DFT results

We ran HSE06 on Ni₂Cu₂InSb (No. 187) and found that its D(E) averaged from about 0.2 eV below to about 0.2 eV above E_F is 0.167 states/eV per atom.
We ran r2SCAN-L on HfTaSnSe₆ (No. 8) (P = 3 GPa) and found that its D(E) averaged from about 0.2 eV below to about 0.2 eV above E_F is 0.234 states/eV per atom.
When beta-NiGa is calculated with rSCAN, the D(E) averaged from about 0.2 eV below to about 0.2 eV above E_F is 0.413 states/eV per atom and the mean Fermi speed is 7.209 10⁵ m/s.
We ran M06-SX on Y₂Pt₄CdGa (No. 164) and found that its D(E) averaged from about 0.2 eV below to about 0.2 eV above E_F is 0.326 states/eV per atom.
We ran TPSS on Hf₆IrGa₂ (No. 189) (P = 8 GPa) and found that its D(E) averaged from about 0.2 eV below to about 0.2 eV above E_F is 0.954 states/eV per atom.
We ran HSE06 on HfCr₄Al₃ (No. 123) (remark: doubtful: it relaxed to a cell whose proportions differ from the given one's by over 8%) and found that its D(E) averaged from about 0.2 eV below to about 0.2 eV above E_F is 0.281 states/eV per atom, its electron spin polarization in an energy window around E_F is -51.17 % and its maximum local spin moment is 3.434 μB.
When Ag3Cu5 (Cm) (on the lattice of Ag3Al5) is calculated with r2SCAN, the D(E) averaged from about 0.2 eV below to about 0.2 eV above E_F is 0.290 states/eV per atom.
We ran HSE06 on PdAg₂Te (No. 63) and found that its D(E) averaged from about 0.2 eV below to about 0.2 eV above E_F is 0.097 states/eV per atom.
When BaZnCd₆ (No. 123) is calculated with r2SCAN, the D(E) averaged from about 0.2 eV below to about 0.2 eV above E_F is 0.438 states/eV per atom.
When FeCo₂Rh (No. 119) is calculated with PBEsol, the D(E) averaged from about 0.2 eV below to about 0.2 eV above E_F is 1.556 states/eV per atom, the mean Fermi speed is 2.289 10⁵ m/s, the electron spin polarization in an energy window around E_F is -1.10 % and the maximum local spin moment is 2.515 μB.
We ran LDA on TaRh₃ (No. 194) (using the TaCo₃ cell parameters) and found that its D(E) averaged from about 0.2 eV below to about 0.2 eV above E_F is 0.457 states/eV per atom.
When Ta₂NiAs (No. 11) is calculated with PBEsol, the D(E) averaged from about 0.2 eV below to about 0.2 eV above E_F is 0.519 states/eV per atom.
When CoSi (C2/m) is calculated with r2SCAN, the D(E) averaged from about 0.2 eV below to about 0.2 eV above E_F is 0.455 states/eV per atom.
We ran vdW-DF2 on Sc₄IrCoNi₂ (No. 166) and found that its D(E) averaged from about 0.2 eV below to about 0.2 eV above E_F is 0.607 states/eV per atom.
When MoN (No. 194) (+1.6% [11̄00] uniaxial strain) is calculated with PBEsol, the D(E) averaged from about 0.2 eV below to about 0.2 eV above E_F is 0.385 states/eV per atom, the E_strained − E_unstrained is 4.143 meV/atom and the stress along the uniaxial loading direction (positive for tension) is 8.388 GPa.
When 2H-NbSe₂ (+1% [112̄0] uniaxial strain) is calculated with vdW-DF3-opt1, the D(E) averaged from about 0.2 eV below to about 0.2 eV above E_F is 0.968 states/eV per atom, the E_strained − E_unstrained is 0.779 meV/atom and the stress along the uniaxial loading direction (positive for tension) is 1.189 GPa.
We ran PBEsol on LuZr₄TiGe₄ (No. 83) and found that its D(E) averaged from about 0.2 eV below to about 0.2 eV above E_F is 0.939 states/eV per atom, its G_VRH is 78.10 GPa, its polycrystalline Young's modulus (Hill) is 194.0 GPa, its elastic constant C11 is 229.3 GPa, its elastic constant C12 is 70.26 GPa and its elastic constant C13 is 85.15 GPa.
When Sr2PtCoSi2 (P-4m2) (+0.8% biaxial strain in the (001) plane) is calculated with OFR2, the D(E) averaged from about 0.2 eV below to about 0.2 eV above E_F is 0.544 states/eV per atom, the E_strained − E_unstrained is 1.223 meV/atom and the average in-plane stress (tensile positive) is 0.779 GPa.
We ran r2SCAN on RuAl₃ (No. 194) ((112̄0) biaxial strain, ε_∥ = +2%, ε_⊥ = 0) and found that its D(E) averaged from about 0.2 eV below to about 0.2 eV above E_F is 0.246 states/eV per atom and its average in-plane stress (tensile positive) is 6.343 GPa.
When YPdTl (P-62m) is calculated with PBEsol, the D(E) averaged from about 0.2 eV below to about 0.2 eV above E_F is 0.678 states/eV per atom.
We ran r2SCAN+rVV10 on Nb₂Co₃Mo (No. 166) and found that its D(E) averaged from about 0.2 eV below to about 0.2 eV above E_F is 0.994 states/eV per atom.
We ran PBEsol on LiYCu₄ (No. 216) and found that its D(E) averaged from about 0.2 eV below to about 0.2 eV above E_F is 0.625 states/eV per atom, its G_VRH is 30.75 GPa, its polycrystalline Young's modulus (Hill) is 83.39 GPa, its elastic constant C11 is 136.5 GPa, its elastic constant C12 is 76.56 GPa and its elastic constant C44 is 31.26 GPa.
We ran vdW-DF-cx on ordered CdS₀.₆Se₀.₄ (No. 71) and found that its D(E) averaged from about 0.2 eV below to about 0.2 eV above E_F is 0.198 states/eV per atom.
When ordered SnSe₀.₅Te₀.₅ (No. 31) (using the Ge₂SeTe cell parameters) is calculated with r2SCAN+rVV10, the D(E) averaged from about 0.2 eV below to about 0.2 eV above E_F is 0.049 states/eV per atom.
We ran r2SCAN on Ti₇Mn₂ (No. 12) and found that its D(E) averaged from about 0.2 eV below to about 0.2 eV above E_F is 0.905 states/eV per atom.
When Ir8Ge (I4/mmm) (+2% biaxial strain in the (110) plane) is calculated with r2SCAN, the D(E) averaged from about 0.2 eV below to about 0.2 eV above E_F is 1.128 states/eV per atom, the E_strained − E_unstrained is 12.32 meV/atom and the average in-plane stress (tensile positive) is 6.710 GPa.
We ran HSE06 on TiCu₂Al (No. 194) (-0.75% biaxial strain parallel to (0001)) and found that its D(E) averaged from about 0.2 eV below to about 0.2 eV above E_F is 0.253 states/eV per atom.
When Hf₆MoCu (No. 47) is calculated with PBEsol, the D(E) averaged from about 0.2 eV below to about 0.2 eV above E_F is 1.015 states/eV per atom, the G_VRH is 54.44 GPa, the polycrystalline Young's modulus (Hill) is 142.5 GPa, the Poisson's ratio ν_H in the Hill approximation is 0.309, the longitudinal sound velocity v_l (polycrystalline) is 3.849 km s⁻¹ and the polycrystalline transverse sound velocity is 2.025 km s⁻¹.
We ran WC on MoP (No. 194) (-2% biaxial strain parallel to (0001)) and found that its D(E) averaged from about 0.2 eV below to about 0.2 eV above E_F is 0.430 states/eV per atom and its mean Fermi speed is 5.946 10⁵ m/s.
We ran r2SCAN on Pd2Ag2Sn3 (Amm2) and found that its D(E) averaged from about 0.2 eV below to about 0.2 eV above E_F is 0.380 states/eV per atom.
We ran r2SCAN+rVV10 on VSnS3Se (Pm) (on the lattice of TaSnS3Se) and found that its D(E) averaged from about 0.2 eV below to about 0.2 eV above E_F is 0.243 states/eV per atom, its electron spin polarization in an energy window around E_F is 74.29 % and its maximum local spin moment is 1.307 μB.
When MnCo₂InN (No. 123) (+0.8% [001] uniaxial strain) is calculated with PBEsol, the D(E) averaged from about 0.2 eV below to about 0.2 eV above E_F is 0.995 states/eV per atom, the electron spin polarization in an energy window around E_F is -15.16 %, the maximum local spin moment is 2.311 μB, the MCA energy (positive for easy-axis anisotropy) is -0.080 meV/atom, the magneto-crystalline anisotropy energy (MAE) per volume (positive values favour an easy axis) is -1.145 MJ/m³ and the orbital magnetic moment μ_L of the most magnetic species is 0.019 μB.